| crystal | space group | method | result |
|---|---|---|---|
| YBi2TaO8 | No. 65 | DFT-r2SCAN | unscreened Drude plasma energy 1.66 eV; minimum principal-axis bare plasma energy ħω_p,min 0.89 eV; lowest plasmon energy 1.46 eV; width Δ(ħω) of the transparency band above the plasmon 0.88 eV; total solar absorptance of an opaque surface 77 %; fraction of daylight transmitted by a 10-nm-thick film 84 % |
| Mg3Ga2 | No. 167 | DFT-r2SCAN | unscreened Drude plasma energy 6.83 eV; minimum principal-axis bare plasma energy ħω_p,min 5.35 eV; lowest plasmon energy 12.51 eV; total solar absorptance of an opaque surface 26 %; fraction of daylight transmitted by a 10-nm-thick film 8 %; bandwidth of hyperbolic dispersion 0.34 eV |
| CuAu2 | No. 139 | DFT-r2SCAN | unscreened Drude plasma energy 8.47 eV; minimum principal-axis bare plasma energy ħω_p,min 8.22 eV; localised surface plasmon Q factor (−ε_1/ε_2) for 633 nm light 1.3; total solar absorptance of an opaque surface 22 %; fraction of daylight transmitted by a 10-nm-thick film 44 %; bandwidth of hyperbolic dispersion 0.00 eV |
| Ba2Pd6SbAs | No. 166 | DFT-r2SCAN | unscreened Drude plasma energy 2.75 eV; minimum principal-axis bare plasma energy ħω_p,min 2.13 eV; lowest plasmon energy 10.12 eV; total solar absorptance of an opaque surface 52 %; fraction of daylight transmitted by a 10-nm-thick film 30 %; bandwidth of hyperbolic dispersion 0.00 eV |